Calculations on the orthorhombic BaMg₂O₃(100) surface (Immm) (3.5 Å thick film) with rigid-ion Morse (force field) yield an E_surf of 1.27 J m-2. With DFT-r2SCAN, we obtain for the cubic GaInLa₂(110) surface (Fm3̄m) (8.1 Å thick film) an E_surf of 0.90 J m-2. With DFT-HSE06, we obtain for the tetragonal BaMnP₂Rh(100) surface (I4̄m2) (3.9 Å thick film) (remark: doubtful: it includes the strain energy of another functional's geometry) an E_surf of 0.44 J m-2. Calculations on the tetragonal PdSbSr(100) surface (I4₁md) (6.7 Å thick film) with DFT-HSE06 (remark: doubtful: it includes the strain energy of another functional's geometry) yield an E_surf of 0.94 J m-2. Calculations on the (010) surface of Au8CuGe2 (C2/m) (5.3 Å film) with PET-OMat-S (machine-learned potential) yield an E_surf of 0.62 J m-2. With DFT-r2SCAN, we obtain for the tetragonal Co₃Mn(100) surface (I4/mmm) (5.2 Å thick film) (remark: doubtful: it includes the strain energy of another functional's geometry) an E_surf of 1.92 J m-2. Calculations on the hexagonal Al₃Sc₃Si₂Zn(101̄0) surface (P6̄2m) (11.6 Å thick film) with DFT-r2SCAN yield an E_surf of 1.34 J m-2. Calculations on the (010) surface of GaAlS3 (Pnma) (5.3 Å film) with HISS (remark: doubtful: it includes the strain energy of another functional's geometry) yield an E_surf of 0.52 J m-2. With DFT-r2SCAN, we obtain for the hexagonal AlBaGa(112̄0) surface (P6̄m2) (8.9 Å thick film) an E_surf of 0.87 J m-2. Calculations on the monoclinic SnY₂Zn(010) surface (P2₁/m) (8.4 Å thick film) with r2SCAN+D3(BJ)-ATM yield an E_surf of 1.28 J m-2. With HISS, we obtain for the tetragonal PdSn₄(101) surface (P4/nbm) (8.5 Å thick film) (remark: doubtful: it includes the strain energy of another functional's geometry) an E_surf of 0.47 J m-2. With HSE12s, we obtain for the hexagonal Al₂In₃Ti₃(101̄0) surface (P6̄2m) (6.4 Å thick film) (remark: doubtful: it includes the strain energy of another functional's geometry) an E_surf of 1.44 J m-2. With DFT-HSE06, we obtain for the tetragonal AlInSb₂(100) surface (P4̄m2) (20.2 Å thick film) an E_surf of 0.51 J m-2. With MS0, we obtain for the (11-20) surface of Mg2LaAs2 (P-3m1) (10.9 Å film) (remark: doubtful: it includes the strain energy of another functional's geometry) an E_surf of 0.89 J m-2. Calculations on the (110) surface of Y4HfN5 (I4/m) (21.3 Å film) with DFT (LDA) (remark: doubtful: it includes the strain energy of another functional's geometry) yield an E_surf of 2.08 J m-2. With OFR2, we obtain for the tetragonal CuH₂Ti₂(100) surface (I4/mmm) (9.3 Å thick film) (remark: doubtful: it includes the strain energy of another functional's geometry) an E_surf of 1.94 J m-2.